1. reaction in which two HF molecules split the Si–C bond of Si(OH)3–CH3 (a cluster model of a low-dielectric-constant organosilicate) in water, with 3 extra water molecules treated explicitly, 1 mol L⁻¹ preassembled etchant, via an associative pathway: DLPNO-CCSD(T)/CBS//B3LYP-D4 plus ωB97M-V/SMD solvation (remark: this method missed its lab check; the change with temperature is unreliable) log10 of the reaction rate per bond in 1/s from the Eyring equation at 80 °C with the preassociated etchant complex at 1 M -15.4
2. SiHF2-GeH3 + CH3C(O)OOH reaction in water (Si-Ge bond oxidation, cluster model of SiGe), 3 additional explicit water molecules, 1 M etchant, stepwise oxidation: r2SCAN-D4/SMD//B3LYP-D4 (remark: this method missed its lab check; the change with temperature is unreliable; ωB97M-V's barriers for Ge and SiGe are far above those from measured etch rates) lg(k/s⁻¹) per bond from Eyring theory at 80 °C and c(etchant) = 1 mol/L 7.9
3. splitting of Zr(OH)3-OZr(OH)3 (model cluster for ZrO2) at its Zr–O bond by the HF2⁻ anion together with the NH4⁺ cation in aqueous medium, 3 additional explicit water molecules, 1 M preassociated etchant, incoming ligand binds to the metal first: LC-ωPBE-D3(BJ)/SMD//B3LYP-D4 (remark: this method missed its lab check; the change with temperature is unreliable; rough, as its top isn't a saddle; the metal has fewer neighbors than in many solids, so may react far more easily than its film; the metal may hold too few waters; ωB97M-V's barriers on metals are below measured ones; forms with a further bridge, which can be much lower, were left out) log10 of the reaction rate per bond in 1/s from the Eyring equation at 80 °C with the preassociated etchant complex at 1 M 5.1
4. the aqueous cleavage of the Si-O bond of Si(CH3)3-OSi(OH)3 (a cluster model of a silylated oxide or low-k film) by water (helped by H2PO4⁻), 3 further explicit waters, etchant at 1 mol/L, direct path with no adduct: LC-ωPBE-D3(BJ)/SMD//B3LYP-D4 (remark: this method missed its lab check; the change with temperature is unreliable) lg(k/s⁻¹) per bond from Eyring theory at 80 °C and c(etchant) = 1 mol/L -4.5, lg(k/s⁻¹) per bond from Eyring theory at 160 °C and c(etchant) = 1 mol/L -3.2
5. the aqueous oxidation of the Si-Ge bond of Si(GeH3)3-GeH3 (a cluster model of SiGe) by H2O2, 3 further explicit waters, etchant at 1 mol/L, multistep oxidation: ωB97M-V/C-PCM//B3LYP-D4 (remark: this method missed its lab check; the change with temperature is unreliable; ωB97M-V's barriers for Ge and SiGe are far above those from measured etch rates) lg(k/s⁻¹) per bond from Eyring theory at 80 °C and c(etchant) = 1 mol/L -9.3
6. HF attack on the germanium model cluster Ge(GeH3)F2-GeH3 with Ge–Ge bond rupture in aqueous solution, reactants plus 3 explicit H2O, etchant conc. 1 M, direct non-adduct route: r2SCAN-D4/SMD//B3LYP-D4 (remark: this method missed its lab check; the change with temperature is unreliable; ωB97M-V's barriers for Ge and SiGe are far above those from measured etch rates) lg(k/s⁻¹) per bond from Eyring theory at 80 °C and c(etchant) = 1 mol/L -9.2
7. acid-hydrolytic rupture of the Si–N linkage of Si(OH)2F-NHSiH3 (a molecular model of silicon nitride) by H3O⁺ in aqueous media, 3 added explicit waters, c(etchant) = 1 mol/L, along the associative path: ωB97M-V/C-PCM//B3LYP-D4 (remark: this method missed its lab check; the change with temperature is unreliable; ωB97M-V's Si-N barriers are far below those from measured etch rates) lg(k/s⁻¹) per bond from Eyring theory at 80 °C and c(etchant) = 1 mol/L 5.7, lg(k/s⁻¹) per bond from Eyring theory at 160 °C and c(etchant) = 1 mol/L 5.2
8. the aqueous cleavage of the Si-Si bond of Si(SiH3)(OH)2-SiH3 (a cluster model of silicon) by OH⁻ with N(CH3)4⁺, 3 further explicit waters, etchant at 1 mol/L, its parts already together, associative path: LC-ωPBE-D3(BJ)/SMD//B3LYP-D4 (remark: this method missed its lab check; the change with temperature is unreliable) log10 of the reaction rate per bond in 1/s from the Eyring equation at 80 °C with the preassociated etchant complex at 1 M 4.1
9. nucleophilic attack by F⁻(aq) on the SiON model cluster Si(NH2)2(OH)-OSiH3 with rupture of the Si–O bond, 3 added explicit waters, c(etchant) = 1 mol/L, along the associative path: DLPNO-CCSD(T)/CBS//B3LYP-D4 plus ωB97M-V/SMD solvation (remark: this method missed its lab check; the change with temperature is unreliable) lg(k/s⁻¹) per bond from Eyring theory at 80 °C and c(etchant) = 1 mol/L 0.6
10. silicon–nitrogen bond rupture by H2O in a cluster model of polysilazane or hydrogen-rich nitride, SiH(NH2)2-NHSiH3, with assistance from H3PO4(aq), 3 added explicit waters, c(etchant) = 1 mol/L, along the associative path: r2SCAN-D4/SMD//B3LYP-D4 (remark: this method missed its lab check; the change with temperature is unreliable; probably overstates the barrier, as another protonated group would leave first; ωB97M-V's Si-N barriers are far below those from measured etch rates) lg(k/s⁻¹) per bond from Eyring theory at 80 °C and c(etchant) = 1 mol/L 4.0, lg(k/s⁻¹) per bond from Eyring theory at 160 °C and c(etchant) = 1 mol/L 5.6
11. breaking of the Ga–O bond in the [Ga(OH)3-OSi(OH)3]⁻ cluster model of gallium silicate by aqueous OH⁻, with 3 extra water molecules treated explicitly, 1 mol L⁻¹ etchant, via hydrolysis: ωB97M-V/C-PCM//B3LYP-D4 (remark: this method missed its lab check; the change with temperature is unreliable; continuum solvation is poor at so high a charge; the metal has fewer neighbors than in many solids, so may react far more easily than its film; the metal may hold too few waters; ωB97M-V's barriers on metals are below measured ones; forms with a further bridge, which can be much lower, were left out) lg(k/s⁻¹) per bond from Eyring theory at 80 °C and c(etchant) = 1 mol/L 6.7
12. the aqueous cleavage of the Si-Si bond of Si(OH)3-SiH3 (a cluster model of silicon) by F⁻, no further explicit waters, etchant at 1 mol/L, associative path: PBE0-D3(BJ)/SMD//B3LYP-D4 (remark: this method missed its lab check; the change with temperature is unreliable; with so few waters the separated reactants lie too high, so the etchant seems too reactive) lg(k/s⁻¹) per bond from Eyring theory at 80 °C and c(etchant) = 1 mol/L 8.7
13. combined attack of H3PO4 and H3O⁺ on a Si(OH)3-OSi(OH)3 cluster representing SiO2 with Si–O bond rupture in aqueous medium, with 3 extra water molecules treated explicitly, 1 mol L⁻¹ preassembled etchant, via an associative pathway: PBE0-D3(BJ)/SMD//B3LYP-D4 (remark: this method missed its lab check; the change with temperature is unreliable) log10 of the reaction rate per bond in 1/s from the Eyring equation at 80 °C with the preassociated etchant complex at 1 M 2.7, log10 of the reaction rate per bond in 1/s from the Eyring equation at 160 °C with the preassociated etchant complex at 1 M 2.4
14. the aqueous cleavage of the Si-N bond of SiF3-NH2 (a cluster model of silicon nitride) by HF with H3O⁺, 3 further explicit waters, etchant at 1 mol/L, its parts already together, associative path: ωB97M-V/C-PCM//B3LYP-D4 (remark: this method missed its lab check; the change with temperature is unreliable; ωB97M-V's Si-N barriers are far below those from measured etch rates) log10 of the reaction rate per bond in 1/s from the Eyring equation at 80 °C with the preassociated etchant complex at 1 M 2.2
15. aqueous-phase rupture of the Zr–N linkage in Zr(OH)3-NHZr(OH)3, a molecular model of surface-oxidised zirconium nitride, by H2O2 whose O–O bond stays unbroken, 3 additional explicit water molecules, 1 M etchant, pathway in which the metal first binds the incoming group: LC-ωPBE-D3(BJ)/SMD//B3LYP-D4 (remark: this method missed its lab check; the change with temperature is unreliable; the metal has fewer neighbors than in many solids, so may react far more easily than its film; the metal may hold too few waters; ωB97M-V's barriers on metals are below measured ones; forms with a further bridge, which can be much lower, were left out) lg(k/s⁻¹) per bond from Eyring theory at 80 °C and c(etchant) = 1 mol/L 4.7
16. the aqueous cleavage of the Si-O bond of Si(CH3)2F-OSiH3 (a cluster model of a low-k organosilicate) by HF with H3O⁺, 3 further explicit waters, etchant at 1 mol/L, its parts already together, direct path with no adduct: LC-ωPBE-D3(BJ)/SMD//B3LYP-D4 (remark: this method missed its lab check; the change with temperature is unreliable; a lower path may exist) log10 of the reaction rate per bond in 1/s from the Eyring equation at 80 °C with the preassociated etchant complex at 1 M -2.5
17. Si–O bond scission in aqueous Si(OH)3-OSiF3, a molecular model of SiO2, by H2O with the aid of H3PO4, 3 added explicit waters, c(etchant) = 1 mol/L, along the associative path: ωB97M-V/C-PCM//B3LYP-D4 (remark: this method missed its lab check; the change with temperature is unreliable) lg(k/s⁻¹) per bond from Eyring theory at 80 °C and c(etchant) = 1 mol/L -1.8, lg(k/s⁻¹) per bond from Eyring theory at 160 °C and c(etchant) = 1 mol/L -1.4
18. Ge–Si oxidation by HO2⁻(aq) in SiGe modeled as the Ge(GeH3)(SiH3)(OH)-SiH3 cluster, 3 additional explicit water molecules, 1 M etchant, stepwise oxidation: LC-ωPBE-D3(BJ)/SMD//B3LYP-D4 (remark: this method missed its lab check; the change with temperature is unreliable; ωB97M-V's barriers for Ge and SiGe are far above those from measured etch rates) lg(k/s⁻¹) per bond from Eyring theory at 80 °C and c(etchant) = 1 mol/L 0.4
19. the aqueous cleavage of the Si-Ge bond of Si(GeH3)2(OH)-GeH3 (a cluster model of SiGe) by water, 3 further explicit waters, in pure water, associative path: ωB97M-V/C-PCM//B3LYP-D4 (remark: this method missed its lab check; the change with temperature is unreliable; a lower path may exist; ωB97M-V's barriers for Ge and SiGe are far above those from measured etch rates) decadic logarithm of the Eyring–Polanyi rate per bond in s⁻¹ at 80 °C in neat water -2.7, decadic logarithm of the Eyring–Polanyi rate per bond in s⁻¹ at 160 °C in neat water -1.4
20. oxidative attack of H2O2 on the Ga–N bond of the GaCl2(H2O)–NH2 cluster model of GaN in water, 3 additional explicit water molecules, 1 M etchant, stepwise oxidation: ωB97M-V/C-PCM//B3LYP-D4 (remark: this method missed its lab check; the change with temperature is unreliable; probably too high, as this functional overestimates saddles with a long O-O bond; the metal has fewer neighbors than in many solids, so may react far more easily than its film; the metal may hold too few waters; ωB97M-V's barriers on metals are below measured ones) lg(k/s⁻¹) per bond from Eyring theory at 80 °C and c(etchant) = 1 mol/L -12.6
21. the aqueous cleavage of the Hf-N bond of Hf(OH)3-NH2 (a cluster model of the oxidised surface of a nitride of Hf) by acid hydrolysis with H3O⁺, 3 further explicit waters, etchant at 1 mol/L, hydrolysis: r2SCAN-D4/SMD//B3LYP-D4 (remark: this method missed its lab check; the change with temperature is unreliable; the metal has fewer neighbors than in many solids, so may react far more easily than its film; the metal may hold too few waters; ωB97M-V's barriers on metals are below measured ones) lg(k/s⁻¹) per bond from Eyring theory at 80 °C and c(etchant) = 1 mol/L 6.1, lg(k/s⁻¹) per bond from Eyring theory at 160 °C and c(etchant) = 1 mol/L 7.4
22. HF2⁻-mediated Ge–Si bond scission in the SiGe model cluster GeH(OH)2-SiH3 in water, reactants plus 3 explicit H2O, etchant conc. 1 M, direct non-adduct route: ωB97M-V/C-PCM//B3LYP-D4 (remark: this method missed its lab check; the change with temperature is unreliable; ωB97M-V's barriers for Ge and SiGe are far above those from measured etch rates) lg(k/s⁻¹) per bond from Eyring theory at 80 °C and c(etchant) = 1 mol/L -9.2
23. Si–N bond rupture upon NH3 attack on the silicon nitride model compound Si(NH2)2F-NHSiH3 in aqueous media, 3 added explicit waters, c(etchant) = 1 mol/L, along the associative path: LC-ωPBE-D3(BJ)/SMD//B3LYP-D4 (remark: this method missed its lab check; the change with temperature is unreliable; probably overstates the barrier, as another protonated group would leave first; ωB97M-V's Si-N barriers are far below those from measured etch rates) lg(k/s⁻¹) per bond from Eyring theory at 80 °C and c(etchant) = 1 mol/L -0.9
24. neutral Si–N hydrolysis of Si(NH2)2(OH)-NHSiH3 (Si3N4 cluster model) in water, associative mechanism, in pure water, 3 extra water molecules treated explicitly: DLPNO-CCSD(T)/CBS//B3LYP-D4 plus ωB97M-V/SMD solvation (remark: this method missed its lab check; the change with temperature is unreliable; ωB97M-V's Si-N barriers are far below those from measured etch rates) decadic logarithm of the Eyring–Polanyi rate per bond in s⁻¹ at 80 °C in neat water 2.1, decadic logarithm of the Eyring–Polanyi rate per bond in s⁻¹ at 160 °C in neat water 2.7